Calculated properties

ωB97M-V/SMD//B3LYP-D4 run on second transition state in the aqueous cleavage of the Si-N bond of Si(NH2)(OH)2-NH2 (a cluster model of silicon nitride) by water, 3 further explicit waters, in pure water, associative path; at this point: H transfer finished: Si-N Wiberg bond order (bond to the leaving group) = 0.43, intrinsic atomic orbital charge on the central Si = 1.78 e, intrinsic atomic orbital charge on the leaving N = -0.76 e
ωB97M-V/SMD//B3LYP-D4 run on second transition state in the aqueous cleavage of the Si-N bond of Si(SiH3)(NH2)2-NHSiH3 (a cluster model of silicon-rich nitride) by F⁻, 3 further explicit waters, etchant at 1 mol/L, associative path; at this point: H transfer finished: Si-N Wiberg bond order (bond to the leaving group) = 0.47, intrinsic atomic orbital charge on the central Si = 1.43 e, intrinsic atomic orbital charge on the leaving N = -1.04 e